First-principles data

Task: estimate the HSE06 result for MgAg2GeTe4 in I-4, no. 82.
Answer: theoretical smallest valence-to-conduction band separation at the same k-point 1.12 eV

Q: What does r2SCAN give for the C_i defect in D88 Zr5Si3?
A: The C binding energy (one added atom) is 1.82 eV, the volume change on inserting one C atom is -0.5 Å^3 and the change in total magnetization of the cell upon insertion of one C atom is 0.00 μ_B.

Q: What does r2SCAN+rVV10 give for Ba2F5 in R-3m?
A: The theoretical band gap is 1.77 eV.

Task: estimate the r2SCAN+rVV10 result for Sc4GeTe3 in Pm-3m.
Answer: shear modulus 44 GPa and Young's modulus E 111 GPa

Task: estimate the r2SCAN result for orthorhombic BaSi2O5.
Answer: self-trapped hole (STH) binding energy 1.08 eV, depth of the hole polaron level 2.60 eV and energy level above the VBM of a hole self-trapped on O 2.60 eV

Task: estimate the r2SCAN result for the Se_i defect in Al3O3N in R-3m, no. 166 (remark: with the framework broken).
Answer: Se binding energy (one added atom) -8.74 eV

Task: estimate the r2SCAN+U result for layered perovskite MnRb2F4.
Answer: cell volume per atom 17.8 Å3/atom

Q: What does r2SCAN+rVV10 give for Zr3Ho4O12 in P-1, no. 2?
A: The crystal density is 7.60 g/cc and the energy relative to competing phases is -38 meV atom⁻¹.

Task: estimate the r2SCAN result for LiNbO3-type LiOsO3 in R3c.
Answer: maximum magnetic moment on an individual atom 1.06 μ_B, magnetic polarization J 0.00 T and ferromagnetic stabilization energy relative to the lowest competing magnetic order -246 meV per magnetic atom

Q: What does r2SCAN give for Ni40Si16C in C2/m, no. 12 (ISPIN = 1)?
A: The crystal density is 7.60 g/cc, the cohesive energy (E_coh) is 5.07 eV atom⁻¹ and the total DOS at the Fermi energy is 0.492 per eV per atom.

Task: estimate the HSE06 result for TaMnO4 in I41md, no. 109.
Answer: ΔEf -2.50 eV atom⁻¹

Q: What does HISS give for Hf2(CN2)N2 in P-3m1?
A: The HISS-predicted energy gap is 4.09 eV and the offset of the lowest direct gap above the band gap calculated with HISS is 0.35 eV.

Q: What does HSE06 give for the v_O (q = 0) defect in W2Pr2O9 in P21/c, no. 14 (O-rich chemical potentials)?
A: The formation energy is 4.91 eV.

Task: estimate the RPBE result for the (11-20) face of Ta2MgN3 in P63/mcm, no. 193.
Answer: Ead of H using RPBE -0.933 eV

Task: estimate the DD-RSH-CAM with spin-orbit coupling result for Sb2F7 in P21/m.
Answer: theoretical band gap 7.69 eV

Task: estimate the r2SCAN, against HSE06's band edges result for the Bi_Hf defect in HfCa2O4 in Pbam, no. 55.
Answer: position of the defect's donor level below E_CBM 3.15 eV, acceptor ionization energy ΔEA from the valence band edge 2.36 eV and energy separation between the deepest defect level and the nearest band edge 2.36 eV

Q: What does r2SCAN give for Mg3Na2Br8 in R-3m, no. 166?
A: The magnetic moment is 0.00 μ_B/atom.

Task: estimate the r2SCAN result for Sc2Rh3Au3 in P4mm.
Answer: cell volume per atom 16.2 Å3/atom

Task: estimate the r2SCAN+rVV10 result for the (112) face of Ga7Pd4La3 in C2/m, no. 12.
Answer: workfunction 3.73 eV

Q: What does r2SCAN0 give for Ba24GeSi7O40 in I-4m2?
A: The cell volume per atom is 16.5 Å3/atom.

Q: What does r2SCAN+U give for ScV2O6 in P1 (remark: the magnetic order is undecided)?
A: The magnetic moment is 0.04 μ_B/atom.

Q: What does r2SCAN give for the (105) face of Pt4Fe5 in I4/mmm, no. 139?
A: The surface energy is 2.13 J/m².

Q: What does r2SCAN give for interstitial N in Pt7Au in Fm-3m?
A: The N binding energy (one added atom) is -1.55 eV, the volume change on inserting one N atom is 11.6 Å^3 and the change in total magnetization of the cell upon insertion of one N atom is 0.00 μ_B.

Q: What does BEEF-vdW, on RPBE's structures give for the (110) face of SnZnMg in F-43m, no. 216 (remark: relaxed again to a volume 8% larger than its try's)?
A: The H adsorption energy (BEEF-vdW) is 0.02 eV, the CO adsorption energy (BEEF-vdW) is -0.34 eV and the difference in adsorption energies (H minus CO) at the BEEF-vdW level is 0.35 eV.